First-principles data

thermal ALD of WSi2 on Si-terminated tetragonal WSi2(112) from WO2Cl2, then SiH3Cl, doses: 10 Pa for 2 s then 100 Pa for 10 s, with 5 s purges
functional: a mean-field microkinetic model on rev-vdW-DF2 (worse than guessing on published processes)
remark: this model missed its lab check; some by-products' volatility is assumed; saturation is unsure, as dense layers rebuild the surface; no growth of WSi2, with solid SiO2 favoured; that may be false, as this functional puts deposition too far uphill; not yet steady
net areal density of Si atoms added per cycle at 100 °C: 0.0059 atoms/nm²
net areal density of W atoms added per cycle at 100 °C: 0.00 atoms/nm²

low-density amorphous structure of InGaZnO$_{4}$ at 5.53 grams per cubic centimetre, O atom (neighbours Ga at 1.87 Å (which has 4 O), Zn at 2.02 Å (4 O), In at 2.24 Å (6 O), In at 2.50 Å (5 O); 3.08 Å from the defect) at interstitial H (charge -1; as H on metal; nearest metals Zn at 1.8 Å, In at 1.9 Å, Ga at 2.6 Å, Zn at 2.7 Å and Ga at 3.4 Å)
functional: r²SCAN
remark: not checked against measurements; a learned potential made the glass; usually not the lowest form at this charge; without the cell's charged background, about 0.2 eV higher per unit of positive charge; with the core hole its sign may differ
initial-state ΔBE(O 1s) vs. the O mean in the defect-free film: 0.00 eV
defect-induced initial-state shift in the O 1s binding energy of the same atom: 0.38 eV

cubic zinc-blende GaN with 16.7% of the cations substituted by In, fully relaxed Ga$_{40}$In$_{8}$N$_{48}$ supercell, one special quasi-random structure
functional: GGA-PBEsol
remark: not checked against measurements
energy difference from the wurtzite phase, E − E$_{wurtzite}$: 12.5 meV per formula unit

bare amorphous HfO2, inhibitor layer of butanethiol (bound by BuSH → C4H9S* + H*), 1.19 nm² cell
functional: HSE06-D3(BJ)//r2SCAN+rVV10
remark: r2SCAN+rVV10 missed its lab check on layers' densities and losses; one more molecule would fit; one patch of a glass that a learned potential made
areal density at saturation (limit: no sites left, or further molecules bound more than 0.5 eV less strongly than the first): 1.7 molecules per nm²

Pca2_1 ZrO$_{2}$ (100) slab in vacuum (6 cation layers), polar axis along c, 2 O per surface replaced by 2 F each, per 26 Å² cell
functional: r2SCAN+rVV10
remark: not checked against measurements
polar displacement at the film centre normalised to bulk, projected on the bulk polarisation direction: 101 %
magnitude of the in-plane cation off-centering relative to the anions at the slab center: 0.293 angstrom
magnitude of the relative cation–anion displacement along the surface normal in the middle of the slab: 0.000 angstrom

reaction in water in which HO$_{2}$⁻ oxidizes the Ge–Si bond of Ge(OSiH$_{3}$)$_{2}$(SiH$_{3}$)-SiH$_{3}$ (a molecular model of SiGe underneath its native oxide), 3 additional explicit waters, etchant concentration 1 mol L⁻¹, via a stepwise oxidation mechanism, not the lowest route located
functional: ωB97M-V/SMD//B3LYP-D4
remark: this method missed its lab check; rough, as a constrained structure stands in for a saddle; ωB97M-V's barriers for Ge and SiGe are far above those from measured etch rates
Gibbs free energy barrier at 25 °C (largest rise from the reactants or any preceding minimum): 38.1 kJ/mol

splitting of a free Hf(O)H molecule into neutral HfH and O fragments
functional: B2GP-PLYP-D3(BJ)//ωB97X-D3(BJ)
remark: not checked against measurements
BDE(0 K): 7.95 eV

H loss from cyclo[CH$_{2}$CHCHCH$_{2}$CHCHCHCH]* to the surface, giving cyclo[CH$_{2}$CHCHCHCHCHCHCH]* + H*, on Cu(111)
functional: RPBE//rev-vdW-DF2
remark: not checked against measurements
surface reaction energy ΔE, each adsorbate in its own cell: -0.02 eV

interstitial H near the interface of HfO2/SiO2 on Si(110), 1.7 Å into the amorphous SiO2 from interface 4, the lower (110) face of Si against SiO2, bonded to 1 O at charge +1, bonded to 2 Hf at charge -1
functional: HISS
remark: one site in one model; one charge is only metastable; the H stays a proton, with its electrons on the stack's own atoms; a charge may be bound only by the small cell; the same calculation in HSE06 missed its lab check
defect level (+1/0) above E$_{V}$ of silicon: 1.74 eV

O–Ni pair (neutral atoms, isolated), lowest state found, V(r)/(Z_1Z_2e²/4πε_0r)
functional: scalar-relativistic r2SCAN
remark: not checked against measurements
screening function at r = 0.4 Å: 0.109
screening function at r = 0.45 Å: 0.0851
screening function at r = 0.5 Å: 0.0662
screening function at r = 0.6 Å: 0.0410
screening function at r = 0.7 Å: 0.0264
screening function at r = 0.8 Å: 0.0172

(100)-(2×1) Si$_{0.5}$Ge$_{0.5}$ with a single H on each dimer atom, after trading 0.8 H per nm² for I, reaction H(surface) + 1/2 I2(g) → I(surface) + 1/2 H2(g), cell area 1.23 nm²
functional: r2SCAN+rVV10
remark: this method missed its lab check on metals; one random arrangement of the alloy
mean reaction energy between zero coverage and this coverage: -1.06 eV

one Hf atom on suspended single-layer 1T-PtS$_{2}$ with a closest-spaced pair of V_S, one per face
functional: RPBE on r2SCAN+rVV10 geometries
remark: the same calculation in r2SCAN+rVV10 missed its lab check; may not be converged; the empty opening is metastable
E$_{TS}$ − E$_{free}$ atom for penetration through the sheet: -6.61 eV
relative energy of the pass-through transition state (zero: adatom on pristine sheet): -1.92 eV

bare C54-TiSi2(001), MoCl5 adsorbed on a full inhibitor layer of trimethoxy(propyl)silane (bound by Si(nPr)(OMe)3 → SiC5H13O2* + CH3O*; 1.3 per nm²), 1.57 nm² cell
functional: transition-state theory on r2SCAN+rVV10
remark: not checked against measurements; the inhibitors move aside, over an unknown barrier; the slab has a lower form; with estimated vibrations
Arrhenius activation energy of molecular desorption at 400 °C: 5.22 eV
log10 of the desorption prefactor of the molecularly adsorbed species in s⁻¹ at 400 °C: 19.4
log10 of the first-order rate constant for molecular desorption in s⁻¹ at 250 °C: -30.9
log10 of the first-order rate constant for molecular desorption in s⁻¹ at 400 °C: -19.7
log10 of the first-order rate constant for molecular desorption in s⁻¹ at 550 °C: -12.6

the gas-phase ion-pair formation e⁻ + InMe2(SiH3) → InMe(SiH3)⁺ + CH3⁻ + e⁻
functional: r2SCAN-D4//ωB97X-D3(BJ)
remark: not checked against measurements
minimum energy thermochemically required for the reaction at 0 K: 8.52 eV

bare TiN(100) slab, reaction MoCl5 → MoCl4* + Cl* at a full inhibitor layer of butyltrihydroxysilane (bound by Si(nBu)(OH)3 → SiC4H11O3* + ½ H2; 5.6 per nm²), A = 1.78 nm², P = 10 Pa
functional: transition-state theory on rev-vdW-DF2//r2SCAN+rVV10
remark: not checked against measurements; a surface atom is drawn up, over an unknown barrier; from a constrained structure, not a true saddle; with estimated vibrations
log10 γ (γ = reaction probability per collision) at 400 °C: -43.6

amorphous In-Ga-Zn oxide (In:Ga:Zn = 1:4:1), In atom (neighbours O at 2.10, 2.13, 2.13, 2.16 and 2.27 Å; nearest metal Ga at 3.26 Å; 5.17 Å from the defect) at an O vacancy (charge +1; the missing O was bonded to 1 Ga and 2 Zn; nearest metals Zn at 1.6 Å, Ga at 2.0 Å, Zn at 2.2 Å, Ga at 3.2 Å and In at 3.6 Å)
functional: r²SCAN
remark: a learned potential made the glass; this form is never the stable one in HSE06
local s spin magnetization inside the PAW sphere: 0.002 electrons
p spin population ρ$_{p}$ inside the atom's PAW sphere: 0.002 electrons
on-site d spin population (PAW sphere): 0.001 electrons